Compound, Space group, System, Functional, Remark, Ionization energy [eV], expt.
thenardite (anhydrous sodium sulfate), -, "(010) slab, 9.8-Å-thick slab", LDA, -, 6.69, -
rutile SnO2, P42/mnm, "(100) surface, 9.7 Å film", PBE+D3(BJ), -, 8.08, SnO2 (P42/mnm): ionisation energy 7.9 eV (valence band maximum relative to vacuum)
orthorhombic GaIn₂As₃(100), Imm2, 4.2-Å-thick slab, PBEsol, -, 5.15, -
trigonal Ge₂SbInS₅, P3m1, "2D sheet, 2 layers thick", r2SCAN+SOC, doubtful, 5.00, -
Sn₃TiS₇Se, -, "neutral vacancy on the Sn sublattice (next to 5 S and 1 Se) in a sheet, 36 atoms per supercell", r2SCAN, doubtful, 6.08, -
monoclinic Ga₅InP₆(010), Cm, 5.8-Å-thick slab, PBEsol, -, 5.44, -
zincblende gallium(III) arsenide(110), F4̄3m, 10.0-Å-thick slab, PBE+D3(BJ), -, 4.89, "ionisation energy 5.5 eV (zinc blende, single crystal, (110) face, cleaved in UHV)"
cubic aluminum nitride (AlN), F4̄3m, "(110) slab, 15.5-Å-thick slab", BLYP, -, 5.28, "AlN (P63mc): ionisation energy 9.5 eV (air-exposed epitaxial film, unchanged after sputter and anneal, synchrotron ARUPS)"